[r2SCAN+D3] Ta2Te3 (No. 12): shear elastic modulus = 27 GPa, elastic modulus = 67 GPa
[r2SCAN] LaAgO2 (No. 166): shear elastic modulus = 23 GPa, elastic modulus = 64 GPa
[r2SCAN] Cd31CoO16Te16 (No. 5): shear elastic modulus = 15 GPa, elastic modulus = 42 GPa
[r2SCAN+rVV10] Bi8Se9 (R-3m): shear elastic modulus = 20 GPa, elastic modulus = 50 GPa